Calculated properties

rock-salt PbSe in Fm-3m, interstitial Mn, with the pure elements as reservoirs
functional: r2SCAN+rVV10 with HSE06 band edges
remark: a lower state may be missing; not checked against measurements
formation energy with Fermi level in mid gap: 0.06 eV
most stable charge with Fermi level in mid gap: 2 e

gaseous Sn(dmae)2, name: bis(2-dimethylaminoethoxo)tin
functional: r2SCAN-D4//ωB97X-D3(BJ)
remark: not checked against measurements
vertical ionization energy: 6.89 eV
adiabatic ionization energy: 6.65 eV

Mg-decorated Σ3 (111)[1-10] STGB of BCC W, 1.44 at/nm² of solute
functional: DFT (r2SCAN)
remark: this method missed its lab check
segregation energy from its most stable site in bulk W (negative if bound) (most stable site): -0.77 eV

amorphous indium zinc oxide with an atomic In:Zn ratio of 1:5, Zn atom (neighbours O at 1.94, 1.96, 1.99 and 2.07 Å; nearest metal Zn at 2.76 Å; 2.83 Å from the defect) at interstitial H (charge +1; as a hydroxyl; nearest metals In at 2.5 Å, Zn at 2.5 Å, Zn at 2.6 Å, Zn at 2.8 Å and Zn at 2.8 Å)
functional: LAK on r2SCAN geometries
remark: such values missed their lab check; a learned potential made the glass; includes a lasting rearrangement of the glass
quadrupole coupling C_Q of ⁶⁷Zn: 17.4 MHz
field-gradient asymmetry η: 0.37